Simulation summary

NiCr2TiO6 (space group R3) by r²SCAN+U -> volume 10 Å³/atom
Tl2AgBSe4 (space group P-1) by PBEsol -> theoretical least direct gap 0.59 eV